## manganese monoselenide (MnSe) (I4̄m2, no. 119)
MACE-MPA-0+D3(BJ) (machine-learned potential) results
remark: doubtful
Hill-averaged shear modulus G_H: 9.50 GPa
Hill Young's modulus E_H: 26.28 GPa
Poisson's ratio from the Hill-averaged bulk and shear moduli: 0.383
polycrystalline longitudinal sound velocity: 3.380 km s⁻¹
shear sound speed (polycrystalline): 1.470 km s⁻¹
Debye temperature Θ_D from the average sound velocity: 168.4 K
experiment: MnSe (cubic, Fm-3m): Debye temperature = 360 K

## K₃Na₂Br₅ (I4/mmm, no. 139)
PET-MAD-S 1.6 (machine-learned potential) results
Hill-averaged shear modulus G_H: 10.52 GPa
Hill Young's modulus E_H: 26.24 GPa
second-order elastic constant C11: 30.56 GPa
second-order elastic constant C12: 15.80 GPa
second-order elastic constant C13: 5.46 GPa
second-order elastic constant C33: 41.46 GPa

## Sc₃In₂N₅ (I4/mmm, no. 139)
PET-OMat-S+D3(BJ) (machine-learned potential) results
Hill-averaged shear modulus G_H: 122.9 GPa
Hill Young's modulus E_H: 302.5 GPa
second-order elastic constant C11: 376.4 GPa
second-order elastic constant C12: 79.05 GPa
second-order elastic constant C13: 116.7 GPa
second-order elastic constant C33: 311.2 GPa

## Ba₂NbZrO₆ (P4/mmm, no. 123)
MACE-MPA-0 (machine-learned potential) results
Hill-averaged shear modulus G_H: 76.99 GPa
Hill Young's modulus E_H: 197.5 GPa
second-order elastic constant C11: 284.8 GPa
second-order elastic constant C12: 84.89 GPa
second-order elastic constant C13: 86.01 GPa
second-order elastic constant C33: 279.1 GPa

## Cd2STe (R3m)
PET-OMAD-S (machine-learned potential) results
Hill-averaged shear modulus G_H: 13.58 GPa
Hill Young's modulus E_H: 37.18 GPa
second-order elastic constant C11: 70.93 GPa
second-order elastic constant C12: 36.09 GPa
second-order elastic constant C13: 32.52 GPa
second-order elastic constant C33: 80.66 GPa

## rutile titanium(IV) oxide (P4₂/mnm, no. 136)
rigid-ion Morse (force field) results
Hill-averaged shear modulus G_H: 131.7 GPa
Hill Young's modulus E_H: 330.9 GPa
total energy with respect to the P3121 structure: -72.86 meV atom⁻¹
Poisson's ratio from the Hill-averaged bulk and shear moduli: 0.257
experiment: shear modulus = 115 GPa (rutile, isotropic average), Young's modulus = 282 GPa (rutile, polycrystal, 298 K), Poisson's ratio = 0.28 (296 K, purity 99.6%, sample density 4.01 g/cm3)

## SnSiO4 (P21)
MACE-MPA-0+D3(BJ) (machine-learned potential) results
Hill-averaged shear modulus G_H: 26.79 GPa
Hill Young's modulus E_H: 61.32 GPa
Poisson's ratio from the Hill-averaged bulk and shear moduli: 0.145
polycrystalline longitudinal sound velocity: 4.039 km s⁻¹
shear sound speed (polycrystalline): 2.603 km s⁻¹
Debye temperature Θ_D from the average sound velocity: 346.9 K

## Al₆MoO₁₂ (R3̄, no. 148)
PBEsol results
Hill-averaged shear modulus G_H: 118.3 GPa
Hill Young's modulus E_H: 302.6 GPa
second-order elastic constant C11: 381.9 GPa
second-order elastic constant C12: 135.4 GPa
second-order elastic constant C13: 164.4 GPa

## Co₃Ni₂Si₁₀ (C2/m, no. 12)
PET-OMat-S (machine-learned potential) results
Hill-averaged shear modulus G_H: 52.76 GPa
Hill Young's modulus E_H: 141.9 GPa

## MnCoPtNi (Pmmm, no. 47)
PET-OMat-S (machine-learned potential) results
Hill-averaged shear modulus G_H: 97.18 GPa
Hill Young's modulus E_H: 229.0 GPa
Poisson's ratio from the Hill-averaged bulk and shear moduli: 0.178
polycrystalline longitudinal sound velocity: 4.511 km s⁻¹
shear sound speed (polycrystalline): 2.823 km s⁻¹
Debye temperature Θ_D from the average sound velocity: 398.7 K

## InAlN2 (P3m1)
PBEsol results
Hill-averaged shear modulus G_H: 76.02 GPa
Hill Young's modulus E_H: 197.3 GPa
second-order elastic constant C11: 264.0 GPa
second-order elastic constant C12: 109.5 GPa
second-order elastic constant C13: 96.16 GPa

## NaAg4P2 (R-3m)
SevenNet-0 (machine-learned potential) results
Hill-averaged shear modulus G_H: 11.15 GPa
Hill Young's modulus E_H: 31.20 GPa
second-order elastic constant C11: 95.98 GPa
second-order elastic constant C12: 80.82 GPa
second-order elastic constant C13: 33.40 GPa
second-order elastic constant C33: 46.05 GPa

## CdFeC₂O₆ (R3̄, no. 148)
PET-OMat-S (machine-learned potential) results
Hill-averaged shear modulus G_H: 37.81 GPa
Hill Young's modulus E_H: 100.1 GPa
second-order elastic constant C11: 183.8 GPa
second-order elastic constant C12: 84.65 GPa
second-order elastic constant C13: 64.63 GPa
second-order elastic constant C33: 103.6 GPa

## In2PAs (Pm), Pm order with 44% unlike pairs
PET-OMAD-S (machine-learned potential) results
Hill-averaged shear modulus G_H: 27.92 GPa
Hill Young's modulus E_H: 72.34 GPa
Poisson's ratio from the Hill-averaged bulk and shear moduli: 0.295
theoretical Vickers hardness (H_v, empirical model): 4.216 GPa
polycrystalline longitudinal sound velocity: 4.300 km s⁻¹
shear sound speed (polycrystalline): 2.317 km s⁻¹

## PdNi₂ (P3̄m1, no. 164)
SevenNet-l3i5 (machine-learned potential) results
Hill-averaged shear modulus G_H: 64.22 GPa
Hill Young's modulus E_H: 171.6 GPa
second-order elastic constant C11: 275.7 GPa
second-order elastic constant C12: 124.5 GPa
second-order elastic constant C13: 109.8 GPa
second-order elastic constant C33: 328.7 GPa

## ReO3-type tungstia
PBEsol results
Hill-averaged shear modulus G_H: 130.7 GPa
Hill Young's modulus E_H: 333.2 GPa
second-order elastic constant C11: 648.6 GPa
second-order elastic constant C12: 45.90 GPa
second-order elastic constant C44: 68.80 GPa